| crystal | symmetry | system | method | remark | result |
|---|---|---|---|---|---|
| Mo | Im-3m | step along [010] on the (100) surface, unreconstructed, one layer high, from the vicinal (701) surface with terraces 10.9 Å wide | LDA on rescaled PBEsol geometries | the same calculation in r2SCAN+rVV10 missed its lab check; not converged with the slab's thickness or the k-mesh | step formation energy E_step per unit cell along the step 50 meV; step line energy 16.0 meV/Å |
| gas-phase dissociation MoCl2(PMe3)2 → MoCl(PMe3)2 + Cl | - | - | PBE0-D3(BJ)//ωB97X-D3(BJ) | not checked against measurements; a ground state's spin is unsure | bond dissociation energy D_0 4.61 eV |
| amorphous In-Ga-Zn oxide (In:Ga:Zn = 2:1:1) | - | O atom (bonded to 1 In, 2 Ga and 1 Zn; 3.44 Å from the defect) at an O vacancy (charge +2; the missing O was bonded to 2 Ga and 1 Zn; nearest metals Zn at 2.0 Å, Ga at 2.2 Å, Ga at 2.3 Å, Ga at 2.5 Å and Ga at 3.3 Å) | DFT (r2SCAN) | such values missed their lab check; a learned potential made the glass | ¹⁷O quadrupolar coupling constant C_Q 1.76 MHz; quadrupolar asymmetry 0.82 |
| amorphous Al2O3 with 7.2 OH per nm² | - | reaction OH* + CF3C2H4SH → C3H4F3S* + H2O, 1.11 nm² cell, gas at 10 Pa | transition-state theory on ωB97M-V//r²SCAN+rVV10 | r2SCAN+rVV10 missed its lab check on sticking probabilities; a lower path may exist; one patch of a glass that a learned potential made; the slab has a lower form | log10 of the net turnover frequency in s⁻¹ at 150 °C, neglecting competing reactions -2.8; log10 of the net turnover frequency in s⁻¹ at 250 °C, neglecting competing reactions -2.7; log10 of the net turnover frequency in s⁻¹ at 350 °C, neglecting competing reactions -2.5; log10 of the net turnover frequency in s⁻¹ at 450 °C, neglecting competing reactions -2.4 |
| peroxide defect (q = +2) formed by hole self-trapping in amorphous Ga-Zn oxide with Ga:Zn = 1:1 | - | residing within a few Å of oxygen at the upper edge of the valence band, initially bound to zinc at 1.90, 1.91 and 1.93 Å, EF at the bottom of the conduction band, relative to the film without defects | hybrid DFT (HSE06) | a learned potential made the glass; not checked against measurements, and a related check on crystals missed; one site in one model | formation energy in charge state +2 4.43 eV |
| Nb(110) bearing 4.9 terrace Cl per nm² | - | etch step *NbCl4 + *Cl → NbCl5(g) (the Nb is an adatom, and takes Cl from the terrace), cell area 1.23 nm² | RPBE//r²SCAN+rVV10 | not checked against measurements | overall reaction energy to the desorbed products 2.88 eV |
| InGaZnO4 (amorphous, bare surface) | - | N atom (bonded to 3 H, and to Zn of the surface; donating an H bond to O) of intact adsorbed NH3, 0.86 nm⁻² coverage | PBEsol ΔSCF on r²SCAN+rVV10 geometries | not checked against measurements; one small patch, and a learned potential made the glass | N 1s core-level shift with respect to N bound to 3 H atoms in gaseous NH3 1.00 eV |
| CH3C(C)CHC(CH3)CH2O* + O* → CH3C(C)CHC(CH3)CHO* + OH* step on the (0001) surface of Ru | - | - | harmonic transition-state theory on rev-vdW-DF2 | this method missed its lab check on barriers | log10 of the forward rate constant in site⁻¹ s⁻¹ at 200 °C and unit coverages -3.8; log10 of the forward rate constant in site⁻¹ s⁻¹ at 300 °C and unit coverages -0.8; log10 of the forward rate constant in site⁻¹ s⁻¹ at 400 °C and unit coverages 1.4; log10(k_rev/s⁻¹) at 300 °C, per site at unit coverages 1.3 |
| LaF3(0001) | - | reaction La* + 3 F* + 3 Si(CH3)3(OCH3)(g) → La vacancy + La(OCH3)3(g) + 3 SiF(CH3)3(g) at a top La atom (originally bonded to 9 F), 1.33 nm² cell | RPBE//r²SCAN+rVV10 | r2SCAN+rVV10 missed its lab check on which materials etch | overall reaction energy, normalised to the number of atoms removed 3.25 eV |
| H2S on the pristine bixbyite In2O3 (111) surface | - | coverage 0.56 per nm², reacted: split into SH (on In) and H (on O), 1 S-H bond opened | RPBE-D3//r²SCAN+rVV10 | not checked against measurements; other products may be lower | adsorption energy with surface reaction, referenced to the gas-phase molecule (exothermic negative) -1.94 eV |
| β-Si3N4(0001) with 6.0 NH2 and 6.0 NH per nm² | - | reaction N-ZrCl3* + NH3 → N-ZrCl2(NH2)* + HCl (co-reactant's ligand exchange; following N-H* + ZrCl4 → N-ZrCl3* + HCl; the grafted Zr is bonded to one N and three NH2 of the surface), 1.50 nm² cell | rev-vdW-DF2//r²SCAN+rVV10 | r2SCAN+rVV10 missed its lab check on barriers; the saddle may be that of another motion | activation barrier from the adsorbed state 1.36 eV; ETS relative to separated reactants 0.90 eV; reverse barrier from an intermediate 1.12 eV; Ea,overall incl. desorption (largest energy increase from any state to a later one) 1.75 eV |
| Si3H8(ads) → SiH3SiHSiH3(ads) + H(ads) on Si-terminated PtSi(011) (axes b < a < c) | - | - | optB88-vdW//rev-vdW-DF2 | the same calculation in rev-vdW-DF2 missed its lab check | activation barrier relative to the adsorbed reactant 0.21 eV; TS energy vs. gas-phase reactant -0.38 eV |
| dissociation step *SiH2CH3 → *CH3 + *SiH2 on the (111) facet of Ni | - | - | RPBE//rev-vdW-DF2 | - | activation barrier relative to the adsorbed reactant 1.22 eV |
| barium-doped HfO2, antipolar orthorhombic phase (Pbca), 3.12% of cation sites doped, 1.56% of oxygen sites vacant as compensation | - | in-plane lattice fixed to the polar phase's (111) plane at -1% biaxial strain, most stable orientation of this phase, one Hf31BaO63 special quasirandom structure | HSE06 on r²SCAN+rVV10 geometries | not checked against measurements | theoretical bandgap (counting any defect levels) 5.82 eV |
| the aqueous cleavage of the Si-O bond of Si(OH)3-OB(OH)2 (a cluster model of borosilicate glass) by F⁻ | - | 3 further explicit waters, etchant at 1 mol/L, associative path | LC-ωPBE-D3(BJ)/SMD//B3LYP-D4 | this method missed its lab check | free energy of the pre-reaction complex with respect to the isolated reactants at 25 °C 13.3 kJ/mol; ΔG of TS1 for Si-F bond formation at 25 °C with respect to the separate reactants 43.2 kJ/mol; Gibbs free energy of the intermediate (adduct) relative to the separated reactants at 25 °C 18.4 kJ/mol; ΔG‡(TS2) with respect to the separated reactants for Si–O bond scission at 25 °C 56.5 kJ/mol; ΔGPC relative to isolated reactants (T = 25 °C) 24.4 kJ/mol |
| amorphous SiO2 with 4.1 Si-CH3 per nm² | - | etch step (*O)2Si(CH3)2 + HF(g) + NH3(g) → (*O)2SiF(CH3) + CH4(g) + NH3(g) (HF replacing CH3, with NH3 as the proton's relay), at the Si that starts bonded to O at 1.64, O at 1.65, C at 1.84 and C at 1.85 Å, whose 1.84 Å bond breaks, 1.45 nm² cell | HSE06-D3(BJ)//r²SCAN+rVV10 with a ωB97M-V cluster correction | not checked against measurements; a better way to the gas may need less; may include the release of crowding strain; one patch of a glass that a learned potential made; one site of one small amorphous model | total desorption energy of the two gaseous products 0.42 eV |
| an isolated pair of neutral Cl and Tc atoms | - | lowest electronic state found, relative to the separate atoms | scalar-relativistic CCSD(T) | not checked against measurements | pair potential V(r) at r = 0.3 Å 5221.2 eV; pair potential V(r) at r = 0.35 Å 3641.9 eV; pair potential V(r) at r = 0.4 Å 2550.2 eV; pair potential V(r) at r = 0.45 Å 1817.2 eV; pair potential V(r) at r = 0.5 Å 1334.5 eV; pair potential V(r) at r = 0.6 Å 770.3 eV |
| adsorbed CN layer on the Si-terminated (210) surface of HfSi (lattice constants b < c < a) | - | A = 1.07 nm² | rev-vdW-DF2 | - | work function at a coverage of 0.9 per nm² 4.57 eV; average net Bader charge on each adsorbate at 0.9 nm^-2 -1.53 e; work function at a coverage of 1.9 per nm² 5.29 eV; average net Bader charge on each adsorbate at 1.9 nm^-2 -0.96 e; work function at a coverage of 3.7 per nm² 5.88 eV; average net Bader charge on each adsorbate at 3.7 nm^-2 -0.92 e |
| the gas-phase dissociation PtBr(CO)⁺ → PtBr + CO⁺ | - | - | ωB97M-V//ωB97X-D3(BJ) | not checked against measurements | ΔE_diss(0 K) 6.91 eV |
| amorphous Ga2O3 | - | O atom (bonded to 3 Ga; 2.59 Å from the defect) at an O vacancy (charge 0; the missing O was bonded to 2 Ga; nearest metals Ga at 1.3 Å, Ga at 1.6 Å, Ga at 3.0 Å, Ga at 3.5 Å and Ga at 3.7 Å) | DFT (r2SCAN) | such values missed their lab check; a learned potential made the glass; includes a lasting rearrangement of the glass | ¹⁷O quadrupolar coupling constant C_Q 3.44 MHz; quadrupolar asymmetry 0.24 |
| the reaction 13 Al(CH3CH(CH2)CH3)3(g) + 3 TiCl4(g) → Ti3Al(s) + 12 Al(CH3CH(CH2)CH3)2Cl(g) + 15/2 CH3CH(CH3)CH3(g) + 15/2 CH3C(CH2)CH3(g) | - | - | optB88-vdW//rev-vdW-DF2 | this method missed its lab check, putting depositions too far uphill | ZPE-uncorrected reaction energy (electronic energies only) -0.43 eV; reaction free energy ΔG(T = 200 °C, pi = 1 bar for each gas) -9.44 eV; reaction free energy ΔG(T = 300 °C, pi = 1 bar for each gas) -11.24 eV; reaction free energy ΔG(T = 400 °C, pi = 1 bar for each gas) -13.01 eV |
| the gas-phase reaction Ga(iBu)Cl2 → GaCl2 + iBu | - | - | a collision-limit estimate on PBE0-D3(BJ) | not checked against measurements | log₁₀ of the upper-bound high-pressure-limit rate coefficient in s⁻¹ at 200 °C -12.4; log₁₀ of the upper-bound high-pressure-limit rate coefficient in s⁻¹ at 300 °C -6.7; log₁₀ of the upper-bound high-pressure-limit rate coefficient in s⁻¹ at 400 °C -2.7 |
| NTa | No. 187 | randomly located tantalum vacancy defects (V_Ta), Ta-site fraction 6%, overall site fraction 2.9/100, no phonons, direction-averaged | LDA + Kubo-Greenwood on PBEsol geometries | not checked against measurements; unreliable and perhaps mostly an artifact, as the method gives even the perfect crystal a sizable resistivity; the host has few or slow carriers, so it may be off severalfold | residual electrical resistivity 581 μΩ-cm; ratio of residual resistivity ρ0 to defect content 200 μΩ cm per % of sites |
| Si(100)-(2×1), with one H on each dimer atom | - | band of the rock of CH2 bonded to C and N (mixed with the rock of CH3 bonded to C; 3 modes per cell) at the reacting site after the step Si-H* + Hf(NEtMe)4 → Si-Hf(NEtMe)3* + HNEtMe, 1.2 nm² cell | DFT (PBEsol) | the product may have lower forms | harmonic vibrational frequency (intensity-weighted average) 760 1/cm |
| AlH2(N(CH3)3) surface species on Al-terminated Al3Ti(110) | - | - | RPBE//rev-vdW-DF2 | the same calculation in rev-vdW-DF2 missed its lab check | formation energy w.r.t. Al(s) + CH4(g) + NH3(g) + H2(g) 2.62 eV |
| dissociation of adsorbed CH3NH into adsorbed CH3N and H on the Co/Si-terminated CoSi2(110) surface | - | - | harmonic transition-state theory on rev-vdW-DF2 | this method missed its lab check on barriers | log10(kf/s⁻¹) at 200 °C 3.6; log10(kf/s⁻¹) at 300 °C 5.3; log10(kf/s⁻¹) at 400 °C 6.5; log10(k_rev/s⁻¹) at 300 °C, per site at unit coverages 4.3 |
| gas-phase reaction BiCl2(OMe) → BiCl2 + OMe | - | - | ωB97M-V//PBE0-D3(BJ) | not checked against measurements | bond dissociation enthalpy at 298 K 245.7 kJ/mol; ΔGr at 298 K and 1 bar 197 kJ/mol; ΔGr at 500 K and 1 bar 162 kJ/mol; ΔGr at 700 K and 1 bar 128 kJ/mol |
| gas-phase reaction Al(N(CH3)2)2(Me-amd) → AlH(N(CH3)2)(Me-amd) + CH3NCH2 | - | Me-amd: N,N'-dimethylacetamidinate | ωB97M(2)//PBE0-D3(BJ) | not checked against measurements | ΔH_rxn at 298 K 163.1 kJ/mol |
| Al at the Ir Σ3 (111)[1-10] symmetric tilt GB (fcc) | - | 1 solute atom per 0.77 nm² | DFT (r2SCAN) | not checked against measurements | E_seg^FS (substitutional site in bulk Ir → most stable site on either fracture surface, negative = bound) -0.35 eV |
| interstitial O in amorphous In-Ga-Zn oxide (In:Ga:Zn = 3:2:1) | - | at a site where it rests at charge 0 as a peroxide ion, with O bonded to Zn at 2.10 Å, In at 2.13 Å, In at 2.37 Å, and O bonded to Ga at 2.08 Å, In at 2.27 Å, In at 2.58 Å | DFT (r2SCAN) | a learned potential made the glass; not checked against measurements, and a related check on crystals missed; a single hole may be bound too weakly; one site in one model | correlation energy U -0.66 eV |
| dissociation of adsorbed CNH2 to adsorbed NH2 and C on the Rh(111) surface with atomic carbon preadsorbed at a coverage of 4.0 nm⁻² | - | A = 1.01 nm² | r²SCAN+rVV10//rev-vdW-DF2 | the same calculation in rev-vdW-DF2 missed its lab check on clean surfaces' barriers; the layer rearranges into a higher form than its reference, and a lower one may exist; the slab's lower magnetic state isn't used | activation barrier relative to the adsorbed reactant 2.02 eV; reverse reaction barrier with respect to separately adsorbed products 1.20 eV; TS energy shift, covered minus clean surface, gas-referenced 0.50 eV |
| an isolated pair of neutral Ar and Pt atoms | - | lowest electronic state found, head-on collision, by centre-of-mass energy | scalar-relativistic MP2 | not checked against measurements; lacks spin-orbit coupling, which matters here | minimum internuclear distance at a collision energy of 1 eV 1.905 Å; minimum internuclear distance at a collision energy of 3 eV 1.763 Å; minimum internuclear distance at a collision energy of 10 eV 1.558 Å; minimum internuclear distance at a collision energy of 30 eV 1.336 Å; minimum internuclear distance at a collision energy of 100 eV 1.073 Å |